Q: What does r2SCAN meta-GGA give for an In atom (neighbours O at 2.01, 2.04 and 2.07 Å; H at 1.77 Å; nearest metal Ga at 3.32 Å; 1.77 Å from the defect) at an O vacancy holding two H (charge +2; as one H on metal and a hydroxyl; the missing O was bonded to 3 In; nearest metals In at 1.8 Å, In at 2.3 Å, In at 2.3 Å, In at 3.2 Å and In at 3.6 Å) in amorphous In-Ga-Zn-O (In:Ga:Zn = 10:1:1) (remark: not checked against measurements; a learned potential made the glass; without the cell's charged background, about 0.2 eV higher per unit of positive charge; with the core hole its sign may differ)?
A: The In 1s XPS binding energy shift (initial-state approximation) referenced to the mean of all In sites in the defect-free film is 0.74 eV and the change in the atom's initial-state In 1s binding energy on introducing the defect is 0.64 eV.

Q: What does r2SCAN meta-GGA give for an In atom (bonded to 5 O; 3.91 Å from the defect) at an O vacancy (charge +2; the missing O was bonded to 1 Ga and 2 Zn; nearest metals Zn at 2.6 Å, Zn at 2.8 Å, Zn at 2.9 Å, Ga at 2.9 Å and Ga at 3.5 Å) in amorphous InGaZnO4 (remark: not checked against measurements; a learned potential made the glass; without the cell's charged background, about 0.2 eV higher per unit of positive charge; with the core hole its sign may differ)?
A: The In 1s XPS binding energy shift (initial-state approximation) referenced to the mean of all In sites in the defect-free film is -0.13 eV and the change in the atom's initial-state In 1s binding energy on introducing the defect is 0.07 eV.

Task: estimate the r2SCAN meta-GGA result for an In atom (bonded to 6 O; 3.65 Å from the defect) at interstitial H (charge -1; as a hydroxyl; nearest metals Zn at 2.4 Å, In at 2.6 Å, Zn at 2.6 Å, In at 2.7 Å and Zn at 2.9 Å) in amorphous In-Ga-Zn-O (In:Ga:Zn = 5:1:3) (remark: not checked against measurements; a learned potential made the glass; it may ionize in a larger cell; metals trap two of the electrons, and in HSE06 such forms are almost never as stable as charge +1; includes a lasting rearrangement of the glass; without the cell's charged background, about 0.2 eV higher per unit of positive charge; with the core hole its sign may differ).
Answer: In 1s XPS binding energy shift (initial-state approximation) referenced to the mean of all In sites in the defect-free film 0.04 eV and change in the atom's initial-state In 1s binding energy on introducing the defect 0.12 eV

Task: estimate the r2SCAN meta-GGA result for an In atom (bonded to 6 O; 2.54 Å from the defect) at interstitial H (charge +1; as a hydroxyl; nearest metals Ga at 2.5 Å, In at 2.5 Å, In at 2.6 Å, Ga at 2.7 Å and In at 2.8 Å) in amorphous In-Ga-Zn-O (In:Ga:Zn = 4:2:3) (remark: not checked against measurements; a learned potential made the glass; without the cell's charged background, about 0.2 eV higher per unit of positive charge; with the core hole its sign may differ).
Answer: In 1s XPS binding energy shift (initial-state approximation) referenced to the mean of all In sites in the defect-free film 0.22 eV and change in the atom's initial-state In 1s binding energy on introducing the defect 0.22 eV

Q: What does r2SCAN meta-GGA give for an In atom (bonded to 6 O; 3.78 Å from the defect) at an O vacancy (charge 0; the missing O was bonded to 1 Ga and 3 Zn; nearest metals Zn at 1.5 Å, Zn at 1.6 Å, Zn at 1.9 Å, Ga at 2.6 Å and Zn at 3.1 Å) in amorphous In-Ga-Zn-O (In:Ga:Zn = 1:3:6) (remark: not checked against measurements; a learned potential made the glass; includes a lasting rearrangement of the glass; with the core hole its sign may differ)?
A: The In 1s XPS binding energy shift (initial-state approximation) referenced to the mean of all In sites in the defect-free film is -0.29 eV and the change in the atom's initial-state In 1s binding energy on introducing the defect is -0.10 eV.

Task: estimate the r2SCAN meta-GGA result for an In atom (with a share of the trapped electrons; neighbours O at 2.13, 2.16, 2.17 and 2.39 Å; nearest metal Zn at 2.88 Å; 1.91 Å from the defect) at an O vacancy (charge 0; the missing O was bonded to 2 In and 2 Zn; nearest metals Zn at 1.6 Å, In at 1.9 Å, In at 2.2 Å, Zn at 2.4 Å and In at 3.5 Å) in amorphous In-Ga-Zn oxide (In:Ga:Zn = 2:1:1) (remark: not checked against measurements; a learned potential made the glass; with the core hole its sign may differ).
Answer: In 1s XPS binding energy shift (initial-state approximation) referenced to the mean of all In sites in the defect-free film 0.71 eV and change in the atom's initial-state In 1s binding energy on introducing the defect 0.67 eV

Task: estimate the r2SCAN meta-GGA result for an In atom (bonded to 6 O; 3.64 Å from the defect) at interstitial H (charge -1; as H on metal; nearest metals In at 1.9 Å, In at 2.0 Å, In at 2.9 Å, In at 3.0 Å and In at 3.2 Å) in In$_2$O$_3$ in the amorphous phase (remark: not checked against measurements; a learned potential made the glass; usually not the lowest form at this charge; without the cell's charged background, about 0.2 eV higher per unit of positive charge; with the core hole its sign may differ).
Answer: In 1s XPS binding energy shift (initial-state approximation) referenced to the mean of all In sites in the defect-free film -0.20 eV and change in the atom's initial-state In 1s binding energy on introducing the defect 0.00 eV

Task: estimate the r2SCAN meta-GGA result for an In atom (bonded to 5 O; 2.87 Å from the defect) at an O vacancy (charge 0; the missing O was bonded to 3 In; nearest metals In at 1.5 Å, In at 1.9 Å, In at 2.9 Å, In at 3.5 Å and In at 3.7 Å) in amorphous In-Ga-Zn-O (In:Ga:Zn = 4:1:1) (remark: not checked against measurements; a learned potential made the glass; the structure isn't a minimum in HSE06; with the core hole its sign may differ).
Answer: In 1s XPS binding energy shift (initial-state approximation) referenced to the mean of all In sites in the defect-free film 0.23 eV and change in the atom's initial-state In 1s binding energy on introducing the defect 0.37 eV

Task: estimate the r2SCAN meta-GGA result for an In atom (bonded to 5 O; 3.15 Å from the defect) at interstitial H (charge +1; as a hydroxyl; nearest metals In at 2.6 Å, In at 2.6 Å, In at 2.8 Å, In at 2.9 Å and In at 3.1 Å) in amorphous In-Ga-Zn oxide (In:Ga:Zn = 3:1:1) (remark: not checked against measurements; a learned potential made the glass; without the cell's charged background, about 0.2 eV higher per unit of positive charge; with the core hole its sign may differ).
Answer: In 1s XPS binding energy shift (initial-state approximation) referenced to the mean of all In sites in the defect-free film 0.26 eV and change in the atom's initial-state In 1s binding energy on introducing the defect 0.16 eV

Q: What does r2SCAN meta-GGA give for an In atom (bonded to 6 O; 3.07 Å from the defect) at interstitial H (charge +1; as a hydroxyl; nearest metals Ga at 2.4 Å, In at 2.6 Å, In at 2.9 Å, In at 2.9 Å and In at 3.1 Å) in amorphous In-Ga-Zn-O (In:Ga:Zn = 3:2:1) (remark: not checked against measurements; a learned potential made the glass; includes a lasting rearrangement of the glass; without the cell's charged background, about 0.2 eV higher per unit of positive charge; with the core hole its sign may differ)?
A: The In 1s XPS binding energy shift (initial-state approximation) referenced to the mean of all In sites in the defect-free film is 0.02 eV and the change in the atom's initial-state In 1s binding energy on introducing the defect is 0.13 eV.

Task: estimate the r2SCAN meta-GGA result for an In atom (bonded to 5 O; 3.04 Å from the defect) at interstitial H (charge +1; as a hydroxyl; nearest metals Zn at 2.3 Å, Zn at 2.4 Å, Zn at 2.5 Å, Zn at 2.6 Å and Zn at 2.7 Å) in In-Zn-O in the amorphous phase (In:Zn at. ratio 1:3) (remark: not checked against measurements; a learned potential made the glass; without the cell's charged background, about 0.2 eV higher per unit of positive charge; with the core hole its sign may differ).
Answer: In 1s XPS binding energy shift (initial-state approximation) referenced to the mean of all In sites in the defect-free film 0.02 eV and change in the atom's initial-state In 1s binding energy on introducing the defect 0.03 eV

Task: estimate the r2SCAN meta-GGA result for an In atom (bonded to 5 O; to 6 O without the defect; 2.22 Å from the defect) at an O vacancy (charge +2; the missing O was bonded to 2 In and 1 Ga; nearest metals In at 2.2 Å, Ga at 2.5 Å, In at 2.5 Å, Zn at 3.4 Å and In at 3.9 Å) in amorphous In-Ga-Zn-O (In:Ga:Zn = 1:1:2) (remark: not checked against measurements; a learned potential made the glass; includes a lasting rearrangement of the glass; without the cell's charged background, about 0.2 eV higher per unit of positive charge; with the core hole its sign may differ).
Answer: In 1s XPS binding energy shift (initial-state approximation) referenced to the mean of all In sites in the defect-free film 0.15 eV and change in the atom's initial-state In 1s binding energy on introducing the defect 0.32 eV

Q: What does r2SCAN meta-GGA give for an In atom (bonded to 6 O; 3.63 Å from the defect) at an O vacancy (charge 0; the missing O was bonded to 3 In; nearest metals In at 1.3 Å, In at 1.9 Å, In at 2.6 Å, In at 3.6 Å and Zn at 3.8 Å) in amorphous In-Ga-Zn-O (In:Ga:Zn = 3:1:2) (remark: not checked against measurements; a learned potential made the glass; with the core hole its sign may differ)?
A: The In 1s XPS binding energy shift (initial-state approximation) referenced to the mean of all In sites in the defect-free film is -0.04 eV and the change in the atom's initial-state In 1s binding energy on introducing the defect is -0.01 eV.

Task: estimate the r2SCAN meta-GGA result for an In atom (bonded to 5 O; 2.73 Å from the defect) at an O vacancy holding two H (charge +2; as one H on metal and a hydroxyl; the missing O was bonded to 3 In and 1 Zn; nearest metals Zn at 1.9 Å, In at 2.2 Å, In at 2.2 Å, In at 2.7 Å and Zn at 3.3 Å) in amorphous In-Zn oxide (In:Zn = 1:1) (remark: not checked against measurements; a learned potential made the glass; the structure isn't a minimum in HSE06; without the cell's charged background, about 0.2 eV higher per unit of positive charge; with the core hole its sign may differ).
Answer: In 1s XPS binding energy shift (initial-state approximation) referenced to the mean of all In sites in the defect-free film 0.65 eV and change in the atom's initial-state In 1s binding energy on introducing the defect 0.27 eV

Q: What does r2SCAN meta-GGA give for an In atom (bonded to 6 O; 3.04 Å from the defect) at interstitial H (charge -1; as a hydroxyl; nearest metals Zn at 2.4 Å, Zn at 2.4 Å, Zn at 2.6 Å, In at 2.9 Å and In at 3.0 Å) in amorphous In-Ga-Zn-O (In:Ga:Zn = 2:1:2) (remark: not checked against measurements; a learned potential made the glass; it may ionize in a larger cell; metals trap two of the electrons, and in HSE06 such forms are almost never as stable as charge +1; includes a lasting rearrangement of the glass; without the cell's charged background, about 0.2 eV higher per unit of positive charge; with the core hole its sign may differ)?
A: The In 1s XPS binding energy shift (initial-state approximation) referenced to the mean of all In sites in the defect-free film is 0.02 eV and the change in the atom's initial-state In 1s binding energy on introducing the defect is 0.10 eV.

Task: estimate the r2SCAN meta-GGA result for an In atom (bonded to 5 O; 3.25 Å from the defect) at interstitial H (charge -1; as H on metal; nearest metals Zn at 1.6 Å, In at 2.0 Å, Zn at 2.3 Å, Zn at 2.8 Å and In at 3.3 Å) in In-Zn-O in the amorphous phase (In:Zn at. ratio 1:2) (remark: not checked against measurements; a learned potential made the glass; usually not the lowest form at this charge; without the cell's charged background, about 0.2 eV higher per unit of positive charge; with the core hole its sign may differ).
Answer: In 1s XPS binding energy shift (initial-state approximation) referenced to the mean of all In sites in the defect-free film -0.08 eV and change in the atom's initial-state In 1s binding energy on introducing the defect 0.12 eV